Simulation summary

LiNiVF7 (C2), element: Li by PBE+U -> binding energy averaged over all Li atoms in the crystal 4.83 eV atom⁻¹, mean deinsertion voltage from the starting composition to the Li-free host 4.83 V, Li-induced volumetric strain with respect to the empty framework -8.9 %